When SrCuGa (P4/nmm) is calculated with DFT-r2SCAN, the atomic volume is 23.5 Å³ per atom.
When IrAlO4 (Cmmm) is calculated with WC, the atomic volume is 9.8 Å³ per atom.